rutile MgF2 (P42/mnm), interstitial Li
functional: DD-RSH-CAM
nearest-neighbour Li–F distance, charge state +1: 1.77 Å